TaMoRh3Co3 [P-6m2], neutral Rh-on-Co antisite defect (Rh_Co), 24-atom cell
functional: HSE06
D(E) averaged from about 0.4 eV below to about 0.4 eV above E_F: 0.359 states/eV per atom
spin polarization near the Fermi level: -10.96 %
maximum local spin moment: 1.980 μB

TiSnPt2Se8 [P-1]
functional: rVV10
D(E) averaged from about 0.4 eV below to about 0.4 eV above E_F: 0.324 states/eV per atom

Pd2PtSn2 [Cmc21]
functional: PET-OMat-S (machine-learned potential)
shear modulus (VRH average): 33.96 GPa
Young's modulus (Voigt–Reuss–Hill average): 93.34 GPa
polycrystalline Poisson's ratio ν (Hill average): 0.374
longitudinal sound speed in the polycrystalline material: 3.787 km s⁻¹
v_t (polycrystal): 1.697 km s⁻¹
Debye temperature Θ_D from the average sound velocity: 216.7 K

(0 0 1) Fe2Al3 surface [I4/mmm], 7.1 Å film
functional: PBEsol+DMFT
theoretical band-gap energy: 0.00 eV